Simulation summary

Compound & System & Theory & Remark & Smallest bond length d(O–Al) [Å] & Largest bonded O–Al distance [Å] & H-to-acceptor distance in the hydrogen bond received from nitrogen [Å] \\
\hline
am-Al2O3 with a surface OH concentration of 7.2 per nm² & surface O atom (bonded to 2 Al; accepting an H bond from N; 2.4 Å below the adsorbate-free surface's top heavy atom) beside reacted Mo(NMe2)4 (turned into C8H25MoN4 (with H from the slab, on O)), coverage 0.90 × 10¹⁴ cm⁻² & r2SCAN+rVV10 & one small patch, and a learned potential made the glass; the surface is metastable, as it has a lower form; other products may be lower & 1.74 & 1.79 & 1.77 \\